HfN2Zr (space group P-6m2, No. 187), Mo-on-Zr substitution, site fraction 1/9; DFT-LDA; average DOS within approximately ±0.4 eV of the Fermi level: 0.281 states/eV per atom
HfN2OZr (space group I4mm, No. 107); GAM; computed max. energy gap near E_F: 1.799 eV; computed energy separation between the highest filled and lowest empty states: 1.799 eV
Ruddlesden–Popper O7Sr3Ti2 (space group I4/mmm, No. 139), Ag-on-Ti substitution, dopant: Ag, 25%; r2SCAN meta-GGA (remark: doubtful: the moment doesn't fit the electron count, so bands are partly filled on this k-mesh); total spin moment per cell: 0.875 Bohr magnetons; maximum site-projected spin moment: 0.337 Bohr magnetons
AlGa4Rh (space group I4/mcm, No. 140); HSE06 hybrid DFT; E_form: -0.5 eV/atom
BaGaNiPd (space group R3m, No. 160); r2SCAN meta-GGA; average DOS within approximately ±0.4 eV of the Fermi level: 0.519 states/eV per atom
La2Fe3 (space group P-3m1), (10-10) surface, 10.5 Å film; DFT-LDA; work function Φ: 3.3 eV
S4Sc3 (space group P-1, No. 2), Te-on-S substitution (5-fold site), site fraction 1/16; r2SCAN meta-GGA; average DOS within approximately ±0.4 eV of the Fermi level: 0.321 states/eV per atom
MgHf2C (space group R-3m), (11-20) surface, 4.9 Å film; r2SCAN meta-GGA; specific surface energy: 2.2 J m-2
CrFeTa2 (space group Fm-3m, No. 225), Cu-on-Fe substitution, site fraction 1/8; HSE06 hybrid DFT; average DOS within approximately ±0.4 eV of the Fermi level: 0.249 states/eV per atom
CCr2Ir2 (space group C2/m, No. 12); PBEsol+DMFT; maximum PM-phase persistent d-shell moment: 0.213 Bohr magnetons; highest instantaneous on-site magnetic moment of the d electrons: 1.887 Bohr magnetons; quasiparticle mass enhancement factor m*/m_b: 1.160
In2GeS (space group I-42d), (110) surface, 8.5 Å film; DFT-LDA; ionisation energy: 5.0 eV
Sc2HfZn6 (space group P6/mmm), (10-10) surface, 12.9 Å film; optB88-vdW; average DOS within approximately ±0.2 eV of the Fermi level: 0.897 states/eV per atom